Calculations on YMnRuC2 in I-4m2 with r2SCAN yield a volume dependence of the magnetic moment, ∂ln m/∂ln V of 0.82 and a B of 155 GPa.

With r2SCAN, we obtain for Sc2Si in P-62m a volume dependence of the magnetic moment, ∂ln m/∂ln V of 0.37 and a B of 84.7 GPa.

With r2SCAN, we obtain for YMn4B4 in P2/c a volume dependence of the magnetic moment, ∂ln m/∂ln V of 2.41 and a B of 157 GPa.

With r2SCAN, we obtain for FeNi5 in C2/m a volume dependence of the magnetic moment, ∂ln m/∂ln V of 0.63 and a B of 211 GPa.